Calculated properties

bare TiN(100) surface, reaction [C6H6N]* + Mo(NMe2)4 → NMe2* + [C6H6N]Mo(NMe2)3 (Mo(NMe2)4 = tetrakis(dimethylamido)molybdenum) at a full inhibitor layer of aniline (bound by aniline → C6H6N* + ½ H2; 4.5 per nm²), lateral cell area 1.78 nm², under 10 Pa of gas
functional: transition-state theory on rev-vdW-DF2//r2SCAN+rVV10
remark: not checked against measurements; from a constrained structure, not a true saddle; with estimated vibrations
log10 of the reaction probability per collision (250 °C): -49.7